First-principles data

formula; space group; system; functional; remark; result
LaZn; Pm-3m, #221; -; PET-OMAD-S (machine-learned potential); -; "C11 45.09 GPa; C12 53.07 GPa; C44 29.65 GPa"
CaSn2Sb2; P-3m1; -; PET-OMat-S (machine-learned potential); doubtful: the cell is unstable against strain in DFT; "C11 56.79 GPa; C12 62.04 GPa; C13 6.02 GPa; C33 85.89 GPa; C44 13.63 GPa"
cuprite-type Ag₂O; -; -; GGA-PBEsol; -; "C11 89.15 GPa; C12 87.05 GPa; C44 -2.19 GPa; highest Gamma-point phonon wavenumber of the calculated cell 566.9 cm-1"
Al₂TaW; P4/mmm, #123; -; r²SCAN; doubtful: the cell is unstable against strain in DFT; "C11 400.6 GPa; C12 42.60 GPa; C13 131.8 GPa; C33 260.0 GPa; C44 113.3 GPa"
COVW; R3m, #160; -; PET-MAD-S 1.6 (machine-learned potential); doubtful: the cell is unstable against strain in DFT; "C11 198.8 GPa; C12 199.9 GPa; C13 164.9 GPa; C33 274.8 GPa; C44 3.12 GPa"
NRuZr; P4/nmm, #129; -; SevenNet-l3i5 (machine-learned potential); doubtful: the cell is unstable against strain in DFT; "C11 142.9 GPa; C12 148.1 GPa; C13 81.99 GPa; C33 248.4 GPa; C44 39.43 GPa"
Ti2IrAl; P4/mmm; -; MACE-MPA-0 (machine-learned potential); doubtful: it relaxed to a cell whose proportions differ from the given one's by over 8%; "C11 120.2 GPa; C12 165.2 GPa; C13 122.4 GPa; C33 145.8 GPa; C44 82.49 GPa"
rock-salt LaSb; Fm-3m, #225; -; PET-OMAD-S (machine-learned potential); -; "C11 127.1 GPa; C12 24.66 GPa; C44 -2.45 GPa"
CaHgZnTe3; P3m1; -; GGA-PBEsol; doubtful: the cell is unstable against strain in DFT; "C11 44.89 GPa; C12 30.44 GPa; C13 26.23 GPa; C33 73.90 GPa; C44 -26.97 GPa"
CTaTi; P3m1, #156; -; GGA-PBEsol; doubtful: the cell is unstable against strain in DFT; "C11 424.5 GPa; C12 103.8 GPa; C13 91.94 GPa; C33 390.9 GPa; C44 -64.51 GPa"
OZn; Cmc2₁, #36; -; GGA-PBEsol; -; "C11 202.6 GPa; C12 126.3 GPa; C13 111.8 GPa; C33 216.8 GPa; C44 35.32 GPa"
W3Nb; Pm-3m; -; GGA-PBEsol; doubtful: the cell is unstable against strain in DFT; "C11 -47.30 GPa; C12 418.6 GPa; C44 -198.5 GPa"
CNRuTa; P3m1, #156; -; MACE-MPA-0 (machine-learned potential); -; "C11 214.7 GPa; C12 67.11 GPa; C13 69.29 GPa; C33 211.8 GPa; C44 -167.1 GPa"
RhPtAl2; P4/mmm; -; PET-OMAD-S (machine-learned potential); -; "C11 185.6 GPa; C12 223.3 GPa; C13 148.1 GPa; C33 313.9 GPa; C44 97.46 GPa"
plattnerite (O₂Pb); -; -; GGA-PBEsol; doubtful: the cell is unstable against strain in DFT; "C11 100.4 GPa; C12 150.7 GPa; C13 116.3 GPa; C33 262.9 GPa; C44 43.93 GPa"
P₂Re; P6₃/mmc, #194; -; GGA-PBEsol; doubtful: the cell is unstable against strain in DFT; "C11 187.3 GPa; C12 223.6 GPa; C13 86.17 GPa; C33 285.2 GPa; C44 56.37 GPa"
PtCu2Al; Fm-3m; -; MACE-MPA-0 (machine-learned potential); doubtful: the cell is unstable against strain in DFT; "C11 132.9 GPa; C12 171.8 GPa; C44 84.02 GPa"
BrNaO₃; R3m, #160; -; GGA-PBEsol; doubtful: the cell is unstable against strain in DFT; "C11 35.83 GPa; C12 26.18 GPa; C13 7.12 GPa; C33 33.37 GPa; C44 -2.50 GPa"
CsCl-type LaCd; Pm-3m; at 1 GPa; PET-OMAD-S (machine-learned potential); -; "C11 40.89 GPa; C12 54.30 GPa; C44 26.36 GPa"
Ba₂LaO₆Sb; R-3, #148; -; GGA-PBEsol; doubtful: the cell is unstable against strain in DFT; "C11 171.3 GPa; C12 133.7 GPa; C13 92.38 GPa; C33 175.4 GPa; C44 25.59 GPa"
Pb; I4₁/amd, #141; -; GGA-PBEsol; doubtful: the cell is unstable against strain in DFT; "C11 -68.58 GPa; C12 177.2 GPa; C13 26.13 GPa; C33 81.71 GPa; C44 3.75 GPa"
CuIrTa₂; I4/mmm, #139; -; SevenNet-0 (machine-learned potential); -; "C11 212.7 GPa; C12 155.0 GPa; C13 192.8 GPa; C33 271.6 GPa; C44 63.41 GPa"
AgAuInPd; P3m1, #156; -; SevenNet-0 (machine-learned potential); -; "C11 73.76 GPa; C12 85.31 GPa; C13 71.15 GPa; C33 155.0 GPa; C44 27.21 GPa"
CuRhO2; C2/m; -; GGA-PBEsol; -; "C11 235.3 GPa; C12 114.6 GPa; C13 172.0 GPa; C33 424.1 GPa; C44 27.14 GPa"